Computed values

hydroxyl-covered β-Ga2O3(010) slab with 5.8 terminal and 5.8 bridging OH per nm² of surface, Ga atom (in C2H5Ga; bonded to C, and to 4 O of the surface) of the adsorbed product of the step O-H* + O-GaEt2* → (O)2GaEt* + C2H6 (earlier: GaEt3 binds at O-H and loses Et as C2H6), θ = 0.73 nm⁻²
functional: r²SCAN+rVV10
remark: the product may have lower forms
length of the Ga–C bond: 1.96 Å
shortest Ga–O bond length to the surface: 1.96 Å
maximum Ga–O bond distance to the substrate: 2.02 Å
vertical position with respect to the top non-H surface atom prior to adsorption: -0.3 Å